First-principles data

Task: estimate the PBEsol on r²SCAN geometries result for gold diffusion via vacancies in rhodium aluminide (RhAl) (Pm-3m) (on Al's site, paired with a vacancy of Al, rich limits set by the pure elements or spontaneous vacancies, ignoring other compounds) (remark: the same calculation in r2SCAN missed its lab check; diffusion in real samples may be far faster).
Answer: diffusion activation energy at the equilibrium vacancy concentration under Rh-rich conditions 2.84 eV and diffusion activation energy at the equilibrium vacancy concentration under Al-rich conditions 4.78 eV

Task: estimate the r²SCAN result for molybdenum diffusion via vacancies in ruthenium monosilicide (RuSi) (Pm-3m) (on Si's site, paired with a vacancy of Si, rich limits set by the pure elements or spontaneous vacancies, ignoring other compounds) (remark: this method missed its lab check; an upper bound; diffusion in real samples may be far faster).
Answer: diffusion activation energy at the equilibrium vacancy concentration under Ru-rich conditions 3.08 eV and diffusion activation energy at the equilibrium vacancy concentration under Si-rich conditions 3.36 eV

Task: estimate the PBEsol on r²SCAN geometries result for tin diffusion via vacancies in hafnium carbide (HfC) (Fm-3m) (on C's site, paired with a vacancy of C, rich limits set by the pure elements or spontaneous vacancies, ignoring other compounds) (remark: the same calculation in r2SCAN missed its lab check; diffusion in real samples may be far faster).
Answer: diffusion activation energy at the equilibrium vacancy concentration under Hf-rich conditions 3.29 eV and diffusion activation energy at the equilibrium vacancy concentration under C-rich conditions 4.50 eV

Task: estimate the RPBE on r²SCAN geometries result for palladium diffusion via vacancies in zirconium disilicide (ZrSi2) (Cmcm) (on Zr's site, paired with a vacancy of Zr, axes c < a < b, rich limits set by the pure elements or spontaneous vacancies, ignoring other compounds) (remark: the same calculation in r2SCAN missed its lab check; diffusion in real samples may be far faster).
Answer: diffusion activation energy at the equilibrium vacancy concentration under Zr-rich conditions 6.43 eV and diffusion activation energy at the equilibrium vacancy concentration under Si-rich conditions 4.77 eV

Q: What does RPBE on r²SCAN geometries give for silver diffusion via vacancies in dimolybdenum carbide (Mo2C) (Pbcn) (on Mo's site, paired with a vacancy of Mo, axes a < c < b, rich limits set by the pure elements or spontaneous vacancies, ignoring other compounds) (remark: the same calculation in r2SCAN missed its lab check; diffusion in real samples may be far faster)?
A: The diffusion activation energy at the equilibrium vacancy concentration under Mo-rich conditions is 4.96 eV and the diffusion activation energy at the equilibrium vacancy concentration under C-rich conditions is 4.68 eV.

Q: What does optB86b-vdW on r²SCAN geometries give for bismuth diffusion via vacancies in tungsten carbide (WC) (P-6m2) (on C's site, paired with a vacancy of C, rich limits set by the pure elements or spontaneous vacancies, ignoring other compounds) (remark: the same calculation in r2SCAN missed its lab check; diffusion in real samples may be far faster)?
A: The diffusion activation energy at the equilibrium vacancy concentration under W-rich conditions is 5.87 eV and the diffusion activation energy at the equilibrium vacancy concentration under C-rich conditions is 6.37 eV.

Task: estimate the RPBE on r²SCAN geometries result for Ti migration by the vacancy mechanism in V2AlC (P63/mmc) (on Al's site, paired with a vacancy of Al) (remark: the same calculation in r2SCAN missed its lab check; diffusion in real samples may be far faster).
Answer: Q with thermal equilibrium vacancies (relative to bulk Al) 3.67 eV

Q: What does RPBE on r²SCAN geometries give for K migration by the vacancy mechanism in MoN (Pnma) (on Mo's site, paired with a vacancy of Mo, axes b < c < a, rich limits set by the pure elements or spontaneous vacancies, ignoring other compounds) (remark: the same calculation in r2SCAN missed its lab check; the perfect host can distort, which makes this less sure; a structure wasn't relaxed in its final electronic state; diffusion in real samples may be far faster)?
A: The diffusion activation energy at the equilibrium vacancy concentration under Mo-rich conditions is 2.56 eV and the diffusion activation energy at the equilibrium vacancy concentration under N-rich conditions is 2.12 eV.

Q: What does r²SCAN give for germanium diffusion via vacancies in niobium trialuminide (NbAl3) (I4/mmm) (on Al's site, paired with a vacancy of Al, rich limits set by the pure elements or spontaneous vacancies, ignoring other compounds) (remark: this method missed its lab check; diffusion in real samples may be far faster)?
A: The diffusion activation energy at the equilibrium vacancy concentration under Nb-rich conditions is 2.63 eV and the diffusion activation energy at the equilibrium vacancy concentration under Al-rich conditions is 3.27 eV.

Q: What does r²SCAN give for bismuth diffusion via vacancies in tantalum disilicide (TaSi2) (P6_222) (on Si's site, paired with a vacancy of Si, rich limits set by the pure elements or spontaneous vacancies, ignoring other compounds) (remark: this method missed its lab check; diffusion in real samples may be far faster)?
A: The diffusion activation energy at the equilibrium vacancy concentration under Ta-rich conditions is 1.78 eV and the diffusion activation energy at the equilibrium vacancy concentration under Si-rich conditions is 2.47 eV.

Q: What does optB86b-vdW on r²SCAN geometries give for bismuth diffusion via vacancies in niobium carbide (NbC) (Fm-3m) (on Nb's site, paired with a vacancy of Nb, rich limits set by the pure elements or spontaneous vacancies, ignoring other compounds) (remark: the same calculation in r2SCAN missed its lab check; an upper bound; diffusion in real samples may be far faster)?
A: The diffusion activation energy at the equilibrium vacancy concentration under Nb-rich conditions is 6.90 eV and the diffusion activation energy at the equilibrium vacancy concentration under C-rich conditions is 6.78 eV.

Task: estimate the PBEsol on r²SCAN geometries result for scandium diffusion via vacancies in AlOs (Pm-3m) (starting from Sc on Os's site and a vacancy of Os, whose lowest pair has Sc moved to Al's site, rich limits set by the pure elements or spontaneous vacancies, ignoring other compounds) (remark: the same calculation in r2SCAN missed its lab check; an upper bound; diffusion in real samples may be far faster).
Answer: diffusion activation energy at the equilibrium vacancy concentration under Os-rich conditions 4.18 eV and diffusion activation energy at the equilibrium vacancy concentration under Al-rich conditions 3.48 eV

Q: What does optB86b-vdW on r²SCAN geometries give for Sb migration by the vacancy mechanism in Ni2Al3 (P-3m1) (on Al's site, paired with a vacancy of Al, rich limits set by the pure elements or spontaneous vacancies, ignoring other compounds) (remark: the same calculation in r2SCAN missed its lab check; an upper bound; diffusion in real samples may be far faster)?
A: The diffusion activation energy at the equilibrium vacancy concentration under Ni-rich conditions is 2.41 eV and the diffusion activation energy at the equilibrium vacancy concentration under Al-rich conditions is 3.44 eV.

Q: What does optB86b-vdW on r²SCAN geometries give for zinc diffusion via vacancies in zirconium carbide (ZrC) (Fm-3m) (on C's site, paired with a vacancy of C, rich limits set by the pure elements or spontaneous vacancies, ignoring other compounds) (remark: the same calculation in r2SCAN missed its lab check; diffusion in real samples may be far faster)?
A: The diffusion activation energy at the equilibrium vacancy concentration under Zr-rich conditions is 3.18 eV and the diffusion activation energy at the equilibrium vacancy concentration under C-rich conditions is 4.37 eV.

Q: What does PBEsol on r²SCAN geometries give for zinc diffusion via vacancies in niobium nitride (NbN) (P-6m2) (on N's site, paired with a vacancy of N, rich limits set by the pure elements or spontaneous vacancies, ignoring other compounds) (remark: the same calculation in r2SCAN missed its lab check; diffusion in real samples may be far faster)?
A: The diffusion activation energy at the equilibrium vacancy concentration under Nb-rich conditions is 4.19 eV and the diffusion activation energy at the equilibrium vacancy concentration under N-rich conditions is 6.85 eV.

Q: What does RPBE on r²SCAN geometries give for indium diffusion via vacancies in iridium oxide (IrO2) (P4_2/mnm) (on Ir's site, paired with a vacancy of Ir, rich limits set by the pure elements or spontaneous vacancies, ignoring other compounds) (remark: the same calculation in r2SCAN missed its lab check; diffusion in real samples may be far faster)?
A: The diffusion activation energy at the equilibrium vacancy concentration under Ir-rich conditions is 6.19 eV and the diffusion activation energy at the equilibrium vacancy concentration under O-rich conditions is 4.37 eV.

Task: estimate the RPBE on r²SCAN geometries result for iron diffusion via vacancies in purple plague (AuAl2) (Fm-3m) (on Al's site, paired with a vacancy of Al, rich limits set by the pure elements or spontaneous vacancies, ignoring other compounds) (remark: the same calculation in r2SCAN missed its lab check; a lower path may be missing; diffusion in real samples may be far faster).
Answer: diffusion activation energy at the equilibrium vacancy concentration under Au-rich conditions 1.60 eV and diffusion activation energy at the equilibrium vacancy concentration under Al-rich conditions 2.22 eV

Task: estimate the r²SCAN result for scandium diffusion via vacancies in iridium (Ir) (Fm-3m) (on Ir's site, paired with a vacancy of Ir) (remark: this method missed its lab check on differences between solutes).
Answer: activation energy for diffusion including vacancy formation, thermal equilibrium vacancies 4.18 eV and E_a for diffusion at constant c_v 2.52 eV

Q: What does RPBE on r²SCAN geometries give for Y migration by the vacancy mechanism in Ru2Al3 (I4/mmm) (on Al's site, paired with a vacancy of Al, rich limits set by the pure elements or spontaneous vacancies, ignoring other compounds) (remark: the same calculation in r2SCAN missed its lab check; an upper bound; diffusion in real samples may be far faster)?
A: The diffusion activation energy at the equilibrium vacancy concentration under Ru-rich conditions is 3.01 eV and the diffusion activation energy at the equilibrium vacancy concentration under Al-rich conditions is 4.13 eV.

Task: estimate the r²SCAN result for sodium diffusion via vacancies in titanium silicon carbide (Ti3SiC2) (P6_3/mmc) (on Si's site, paired with a vacancy of Si) (remark: this method missed its lab check; diffusion in real samples may be far faster).
Answer: Q with thermal equilibrium vacancies (relative to bulk Si) 2.96 eV

Q: What does RPBE on r²SCAN geometries give for iridium diffusion via vacancies in diniobium nitride (Nb2N) (P-31m) (on Nb's site, paired with a vacancy of Nb, rich limits set by the pure elements or spontaneous vacancies, ignoring other compounds) (remark: the same calculation in r2SCAN missed its lab check; diffusion in real samples may be far faster)?
A: The diffusion activation energy at the equilibrium vacancy concentration under Nb-rich conditions is 4.92 eV and the diffusion activation energy at the equilibrium vacancy concentration under N-rich conditions is 3.71 eV.

Q: What does RPBE on r²SCAN geometries give for niobium diffusion via vacancies in nickel monoaluminide (NiAl) (Pm-3m) (on Ni's site, paired with a vacancy of Ni, rich limits set by the pure elements or spontaneous vacancies, ignoring other compounds) (remark: the same calculation in r2SCAN missed its lab check; an upper bound; diffusion in real samples may be far faster)?
A: The diffusion activation energy at the equilibrium vacancy concentration under Ni-rich conditions is 3.30 eV and the diffusion activation energy at the equilibrium vacancy concentration under Al-rich conditions is 2.26 eV.

Task: estimate the RPBE on r²SCAN geometries result for indium diffusion via vacancies in molybdenum phosphide (MoP) (P-6m2) (on Mo's site, paired with a vacancy of Mo, rich limits set by the pure elements or spontaneous vacancies, ignoring other compounds) (remark: the same calculation in r2SCAN missed its lab check; a structure wasn't relaxed in its final electronic state; a saddle isn't fully relaxed; diffusion in real samples may be far faster).
Answer: diffusion activation energy at the equilibrium vacancy concentration under Mo-rich conditions 5.47 eV and diffusion activation energy at the equilibrium vacancy concentration under P-rich conditions 4.22 eV

Task: estimate the RPBE on r²SCAN geometries result for iridium diffusion via vacancies in titanium nitride (TiN) (Fm-3m) (on Ti's site, paired with a vacancy of Ti, rich limits set by the pure elements or spontaneous vacancies, ignoring other compounds) (remark: the same calculation in r2SCAN missed its lab check; diffusion in real samples may be far faster).
Answer: diffusion activation energy at the equilibrium vacancy concentration under Ti-rich conditions 4.81 eV and diffusion activation energy at the equilibrium vacancy concentration under N-rich conditions 3.05 eV